Sn4Pd in Ccce, +3% biaxial strain parallel to (001), zero out-of-plane strain / DFT-LDA (remark: doubtful) / density of states within about 0.2 eV of the Fermi level: 0.448 states/eV per atom
AuNiBa6 in P-31c / DFT (PBEsol) / elastic constant C33: 28.72 GPa / elastic constant C44: 8.16 GPa / Poisson's ratio (Hill average): 0.253 / longitudinal speed of sound in a polycrystal: 2.291 km/s / transverse speed of sound in a polycrystal: 1.318 km/s / elastic Debye temperature: 120.8 K
α-PbO2-type GeO2 in Pbcn / DFT (PBEsol) / elastic Debye temperature: 727.9 K; vs experiment: GeO2 (rutile, P42/mnm): Debye temperature 773.3 K (293 K, from elastic constants, Hill average of single-crystal elastic constants, ultrasonic pulse)
CoRb2F4 in I4/mmm, -2% uniaxial deformation along [110] / r2SCAN meta-GGA / lattice constant a: 4.101 Å / lattice constant c: 13.69 Å / density: 4.414 g/cm³ / mean distance to the nearest neighbour: 2.258 Å / shortest distance from Rb to its first shell of neighbours: 2.832 Å / longest distance from Rb to its first shell of neighbours: 2.938 Å; vs experiment: unstrained CoRb2F4 (K2NiF4 type, I4/mmm): a = 4.135, c = 13.67 Å